DFT results

1. low-density a-InGaZnO₄ (ρ = 5.53 g/cm³), In atom (bonded to 5 O; to 6 O without the defect; 2.38 Å from the defect) at an O vacancy (charge 0; the missing O was bonded to 3 In and 1 Ga; nearest metals In at 2.2 Å, Ga at 2.2 Å, In at 2.4 Å, In at 2.8 Å and In at 3.0 Å): HSE06 on r2SCAN geometries (remark: such values missed their lab check, which had only other elements; a learned potential made the glass) quadrupole coupling C_Q of ¹¹⁵In 147 MHz